{"compound": "Ca4Au3Sn", "space_group": "Pmm2", "method": "r²SCAN", "44 component of the elastic stiffness tensor in Voigt notation [GPa]": 21.8, "55 component of the elastic stiffness tensor in Voigt notation [GPa]": 12.9, "66 component of the elastic stiffness tensor in Voigt notation [GPa]": 33.8}
{"compound": "intermetallic Sr2IrZn3Ga4", "space_group": "P-4m2, No. 115", "method": "r²SCAN", "11 component of the elastic stiffness tensor in Voigt notation [GPa]": 119, "12 component of the elastic stiffness tensor in Voigt notation [GPa]": 25.3, "13 component of the elastic stiffness tensor in Voigt notation [GPa]": 56.3, "33 component of the elastic stiffness tensor in Voigt notation [GPa]": 111, "44 component of the elastic stiffness tensor in Voigt notation [GPa]": 38.4, "66 component of the elastic stiffness tensor in Voigt notation [GPa]": 27.3}
{"compound": "V6Mo5Al", "space_group": "Immm", "method": "r²SCAN", "44 component of the elastic stiffness tensor in Voigt notation [GPa]": 59.4, "55 component of the elastic stiffness tensor in Voigt notation [GPa]": 109, "66 component of the elastic stiffness tensor in Voigt notation [GPa]": 58.4}
{"compound": "intermetallic TaFeRuGa", "space_group": "F-43m, No. 216", "method": "r²SCAN", "11 component of the elastic stiffness tensor in Voigt notation [GPa]": 413, "12 component of the elastic stiffness tensor in Voigt notation [GPa]": 169, "44 component of the elastic stiffness tensor in Voigt notation [GPa]": 141}
{"compound": "C11H8CdClN3S", "space_group": "P-1, No. 2", "method": "r2SCAN+rVV10", "24 component of the elastic stiffness tensor in Voigt notation [GPa]": 2.0, "25 component of the elastic stiffness tensor in Voigt notation [GPa]": 2.0, "26 component of the elastic stiffness tensor in Voigt notation [GPa]": 3.3, "34 component of the elastic stiffness tensor in Voigt notation [GPa]": -3.1, "35 component of the elastic stiffness tensor in Voigt notation [GPa]": -1.4, "36 component of the elastic stiffness tensor in Voigt notation [GPa]": 1.7}
{"compound": "As1 Ba1 Mg1 P1 Sr1", "space_group": "Cmc21, No. 36", "method": "r2SCAN+rVV10", "44 component of the elastic stiffness tensor in Voigt notation [GPa]": 23.9, "55 component of the elastic stiffness tensor in Voigt notation [GPa]": 35.5, "66 component of the elastic stiffness tensor in Voigt notation [GPa]": 37.8}
{"compound": "Ti3Ni2Rh2As4", "space_group": "Pm", "method": "r²SCAN", "46 component of the elastic stiffness tensor in Voigt notation [GPa]": 1.0}
{"compound": "strontium tin silicide (Sr2SnSi2)", "space_group": "Cmmm, No. 65", "method": "r²SCAN", "11 component of the elastic stiffness tensor in Voigt notation [GPa]": 110, "12 component of the elastic stiffness tensor in Voigt notation [GPa]": 26.5, "13 component of the elastic stiffness tensor in Voigt notation [GPa]": 27.0, "22 component of the elastic stiffness tensor in Voigt notation [GPa]": 80.6, "23 component of the elastic stiffness tensor in Voigt notation [GPa]": 17.7, "33 component of the elastic stiffness tensor in Voigt notation [GPa]": 96.6}
{"compound": "intermetallic CrRh6Ir", "space_group": "P4/mmm, No. 123", "method": "r²SCAN", "11 component of the elastic stiffness tensor in Voigt notation [GPa]": 513, "12 component of the elastic stiffness tensor in Voigt notation [GPa]": 110, "13 component of the elastic stiffness tensor in Voigt notation [GPa]": 184, "33 component of the elastic stiffness tensor in Voigt notation [GPa]": 427, "44 component of the elastic stiffness tensor in Voigt notation [GPa]": 198, "66 component of the elastic stiffness tensor in Voigt notation [GPa]": 118}
{"compound": "zirconium niobium arsenide (ZrNb2As)", "space_group": "Cmcm, No. 63", "method": "r²SCAN", "44 component of the elastic stiffness tensor in Voigt notation [GPa]": 90.0, "55 component of the elastic stiffness tensor in Voigt notation [GPa]": 99.6, "66 component of the elastic stiffness tensor in Voigt notation [GPa]": 81.9}
{"compound": "intermetallic TiCoPtCu", "space_group": "Pmmm, No. 47", "method": "r²SCAN", "44 component of the elastic stiffness tensor in Voigt notation [GPa]": 123, "55 component of the elastic stiffness tensor in Voigt notation [GPa]": 112, "66 component of the elastic stiffness tensor in Voigt notation [GPa]": 137}
{"compound": "barium lutetium oxide (Ba4Lu6O13)", "space_group": "Iba2, No. 45", "method": "r²SCAN", "44 component of the elastic stiffness tensor in Voigt notation [GPa]": 50.6, "55 component of the elastic stiffness tensor in Voigt notation [GPa]": 54.5, "66 component of the elastic stiffness tensor in Voigt notation [GPa]": 56.4}